Computed values

Q: What does r2SCAN+rVV10 give for a single Mo adatom on Al(111) with In in a quarter of its top layer (remark: the adatom is metastable, as it's lower once it enters or rearranges the surface; functionals disagree on its spin; the added element's arrangement is assumed)?
A: The nearest Al neighbor distance at the minimum-energy binding site is 2.52 Å, the zad − z_top(clean) at the lowest-energy site is 0.58 Å and the absolute Hirshfeld spin moment of the adatom at its most stable site is 1.86 μB.